DFT results

- R-3c IrF3(01-12) on Pnma Ca2Ge(001): r²SCAN+rVV10 work of interfacial separation 3.13 J/m^2, shortest interatomic distance across the interface 2.16 Å, interfacial dipole shift 4.84 eV
- P4/nmm ZrS(001) on Cmcm ScSi(001): r²SCAN+rVV10 work of interfacial separation 0.948 J/m^2, shortest interatomic distance across the interface 2.35 Å, work function of ZrS minus that of ScSi -0.390 eV